Calculated properties

A neutral Pt vacancy (site 3 of 4) in tetragonal V$_{2}$Pt$_{9}$Au (P4/mmm) (24-atom cell, from the pure elements) was studied in PET-OMat-S (machine-learned potential), where its defect formation enthalpy ΔH$_{f}$ equals 1.62 eV.

monoclinic HfZr$_{2}$S$_{2}$Te$_{2}$Se$_{2}$ (Cm) was studied in optB88-vdW (remark: doubtful: it includes the strain energy of another functional's geometry), where its formation energy from the elements equals -1.42 eV/atom.

The (110) face of tetragonal Cd$_{2}$SSe (I-42d) (4.2 Å film) was studied in vdW-DF-cx (remark: doubtful: it includes the strain energy of another functional's geometry), where its surface formation energy equals 0.44 J/m2.

Within PET-OMat-S (machine-learned potential), trigonal Ni$_{2}$H (P-3m1) is found to have a V/N of 7.9 A^3/atom.

Within mBEEF, a slab cut parallel to the (10-10) plane of LiLaAg$_{2}$P$_{2}$ (about 15 Å thick (on the ordered crystal's own axes), with Au for the outermost Ag) is found to have an ionization potential of 3.73 eV.

In on the Mg site in tetragonal Mg$_{2}$Cd$_{3}$HgTe$_{6}$ (P-4m2) (1 in 8) was studied in r2SCAN+rVV10 (remark: doubtful), where its substitution energy equals 1.90 eV.

A neutral Mg vacancy (site 1 of 2) in orthorhombic Mg$_{2}$Cd$_{4}$SeTe$_{5}$ (Pmm2) (24-atom cell, from the pure elements) was studied in PET-OMat-S (machine-learned potential), where its defect formation enthalpy ΔH$_{f}$ equals 3.41 eV.

trigonal Cd$_{6}$S$_{2}$Se$_{3}$Te (P31m) was studied in optB86b-vdW, where its theoretical largest spacing between adjacent energy levels near the Fermi level equals 0.680 eV and its theoretical energy gap between occupied and unoccupied states equals 0.680 eV.

Zr on the Ti site in tetragonal Ti$_{2}$RuAu (P4/mmm) (1 in 16) was studied in GGA-PBEsol, where its mean density of states in a window of roughly ±0.4 eV centred on E$_{F}$ equals 0.946 states/eV per atom.

A (10-10) film of AlSiO3 (about 8 Å thick (on the ordered crystal's own axes), with Te for the outermost O) was studied in rVV10, where its E$_{vac}$ − E$_{CBM}$ equals 3.05 eV.

A neutral N antisite on the C site (site 1 of 2) in orthorhombic HfTi$_{7}$C$_{2}$N$_{2}$ (Pmm2) (36-atom cell) was studied in HISS, where its mean density of states in a window of roughly ±0.4 eV centred on E$_{F}$ equals 0.373 states/eV per atom.

Within SG4, the (010) face of orthorhombic Ce$_{2}$Ru$_{2}$Al (Cmce) (9.9 Å film) is found to have a WF of 2.29 eV.

Pb on the Ti site (14-fold site) in orthorhombic Ti$_{4}$GeN$_{2}$ (Cmcm) (1 in 24) was studied in GGA-PBEsol, where its mean density of states in a window of roughly ±0.4 eV centred on E$_{F}$ equals 0.507 states/eV per atom.

Within MACE-MPA-0 (machine-learned potential), Ta on the vanadium site in orthorhombic Ag$_{3}$VTe$_{4}$ (Pmn2$_{1}$) (1 in 4) is found to have a substitution energy of 0.05 eV.

The (11-20) face of rhombohedral Co$_{2}$Cu$_{3}$Al$_{2}$ (R3m) (6.5 Å film) was studied in GGA-PBEsol, where its net spin moment equals 0.42 μB per atom.

Within GGA-PBEsol, a neutral Al antisite on the Cu site (site 2 of 8) in trigonal RuCu$_{8}$Al$_{3}$ (P3m1) (36-atom cell) is found to have a mean density of states in a window of roughly ±0.4 eV centred on E$_{F}$ of 0.389 states/eV per atom.

Within r2SCAN+rVV10, vanadium on the Ag site in hexagonal AgAlO$_{2}$ (P6$_{3}$/mmc) (1 in 8) (remark: doubtful: the run may have ended in a false, metastable or unconverged electronic or spin state) is found to have a theoretical energy gap between occupied and unoccupied states of 0.000 eV.

The (100) face of tetragonal RhCoP (P4/nmm) (19.2 Å film) was studied in r²SCAN, where its WF equals 4.96 eV.

Within PBE0, tetragonal Ba$_{2}$SeH$_{2}$ (I4/mmm) is found to have a V/N of 24.2 A^3/atom.

Within r²SCAN, a neutral Al antisite on the Co site (next to 7 Al and 1 Ti) in orthorhombic TiCo$_{6}$Al$_{5}$ (Cmmm) (36-atom cell) is found to have an average outward relaxation of the first-neighbor shell around the defect of 0.104 angstrom and a largest atomic shift in the host crystal of 0.128 angstrom.

Within r²SCAN, a neutral P vacancy (site 1 of 6) in trigonal GaAlBP$_{3}$ (P3m1) (48-atom cell) is found to have a largest atomic shift in the host crystal of 0.223 angstrom.

Pt on the Ge site in phenacite-type Ge$_{3}$N$_{4}$ (1 in 12) was studied in r²SCAN, where its substitution energy equals 5.22 eV.

The (11-20) face of hexagonal MgCuAs (P6$_{3}$mc) (4.1 Å film) was studied in GGA-PBEsol, where its avg. NN distance r$_{NN}$ equals 2.482 angstrom, its slab thickness between the outermost nuclei equals 2.218 angstrom and its minimum interatomic distance equals 2.470 angstrom.

Within r²SCAN, In on the Ge site (9-fold site) in monoclinic CuCo$_{2}$Ge$_{2}$ (P2/c) (1 in 12) is found to have an a-axis lattice constant of 3.808 angstrom, a b of 6.718 angstrom, a unit-cell edge length c of 5.000 angstrom, an average bond length at the dopant site (9 nearest neighbors) of 2.611 angstrom and a relative variation of the volume per atom of 1.655 %.